Calculated properties

Q: What does r²SCAN give for MnCoAl₂ (I4/mmm, no. 139)?
A: The interband ε2 (3 eV) is 12 and the interband ε2 (5 eV) is 8.8.

Q: What does r²SCAN with spin–orbit coupling give for TlHgGaF6 (P312)?
A: The r2SCAN gap with the coupling is 2.99 eV.